Task: estimate the r²SCAN result for TaRhAu₂ (Pmma, #51).
Answer: product of resistivity and electron mean free path along the least favourable axis 126 ×10⁻¹⁶ Ω m²

Q: What does r²SCAN give for beta-V₃S?
A: The product of resistivity and electron mean free path along the least favourable axis is 26.3 ×10⁻¹⁶ Ω m².

Task: estimate the r²SCAN result for YIrAl₂ (Cmcm, #63).
Answer: product of resistivity and electron mean free path along the least favourable axis 18.1 ×10⁻¹⁶ Ω m²

Task: estimate the r²SCAN result for LaSc₅Ru₆ (Immm, #71).
Answer: product of resistivity and electron mean free path along the least favourable axis 21.5 ×10⁻¹⁶ Ω m²

Task: estimate the r2SCAN+rVV10 result for Er6MnBi2 (P-62m).
Answer: product of resistivity and electron mean free path along the least favourable axis 78.6 ×10⁻¹⁶ Ω m² and transport spin polarization 50 %

Task: estimate the r²SCAN result for Sr2Pd3In2 (C2/m).
Answer: product of resistivity and electron mean free path along the least favourable axis 27.2 ×10⁻¹⁶ Ω m²

Task: estimate the r²SCAN result for V2Cr2Al (R-3m).
Answer: product of resistivity and electron mean free path along the least favourable axis 25.0 ×10⁻¹⁶ Ω m²

Task: estimate the r²SCAN result for FeCo₁₄Zn (Amm2, #38).
Answer: product of resistivity and electron mean free path along the least favourable axis 11.9 ×10⁻¹⁶ Ω m² and transport spin polarization 81 %

Task: estimate the r²SCAN result for MnRhPd₁₄ (Amm2, #38).
Answer: product of resistivity and electron mean free path along the least favourable axis 13.6 ×10⁻¹⁶ Ω m² and transport spin polarization 34 %

Q: What does r²SCAN give for Pd₂PbBi (Cmc2₁, #36)?
A: The product of resistivity and electron mean free path along the least favourable axis is 25.0 ×10⁻¹⁶ Ω m².

Task: estimate the r²SCAN result for Ba₂Mg₄InGe₃ (P4̄m2, #115).
Answer: product of resistivity and electron mean free path along the least favourable axis 195 ×10⁻¹⁶ Ω m²

Task: estimate the r²SCAN result for Ca3Ni2Zn3 (Pnma).
Answer: product of resistivity and electron mean free path along the least favourable axis 41.2 ×10⁻¹⁶ Ω m²

Q: What does r²SCAN give for AuSn₅As₄ (I4/mmm, #139)?
A: The product of resistivity and electron mean free path along the least favourable axis is 20.5 ×10⁻¹⁶ Ω m².

Task: estimate the r²SCAN result for YAl₂Sn (P4/mmm, #123).
Answer: product of resistivity and electron mean free path along the least favourable axis 10.9 ×10⁻¹⁶ Ω m²

Q: What does r²SCAN give for Y₂InN (Cmcm, #63)?
A: The product of resistivity and electron mean free path along the least favourable axis is 45.3 ×10⁻¹⁶ Ω m² and the transport spin polarization is 15 %.

Task: estimate the r²SCAN result for Hf₈FeZn₂ (C2/m, #12).
Answer: product of resistivity and electron mean free path along the least favourable axis 34.7 ×10⁻¹⁶ Ω m² and transport spin polarization 19 %

Q: What does r²SCAN give for Ni5Cu2SiB2 (P4/mbm)?
A: The product of resistivity and electron mean free path along the least favourable axis is 23.4 ×10⁻¹⁶ Ω m².

Task: estimate the r²SCAN result for Ba₂AgGe₂Si (Fmmm, #69).
Answer: product of resistivity and electron mean free path along the least favourable axis 236 ×10⁻¹⁶ Ω m²

Q: What does r²SCAN give for Y₄P₃Te (P6₃/mmc, #194)?
A: The product of resistivity and electron mean free path along the least favourable axis is 669 ×10⁻¹⁶ Ω m².

Q: What does r²SCAN give for Cu₂Au₂Sn (P4/mbm, #127)?
A: The product of resistivity and electron mean free path along the least favourable axis is 17.1 ×10⁻¹⁶ Ω m².

Q: What does r²SCAN give for HfTa3Mn4 (P4/mmm)?
A: The product of resistivity and electron mean free path along the least favourable axis is 15.9 ×10⁻¹⁶ Ω m² and the transport spin polarization is 0.0 %.

Task: estimate the r²SCAN result for TiPtCu₂Zn (P2₁/m, #11).
Answer: product of resistivity and electron mean free path along the least favourable axis 36.3 ×10⁻¹⁶ Ω m²

Task: estimate the r²SCAN result for Ti₄AlGe₇ (I4̄m2, #119).
Answer: product of resistivity and electron mean free path along the least favourable axis 96.6 ×10⁻¹⁶ Ω m²

Task: estimate the r²SCAN result for Rh₅GeB₂ (Immm, #71).
Answer: product of resistivity and electron mean free path along the least favourable axis 22.0 ×10⁻¹⁶ Ω m²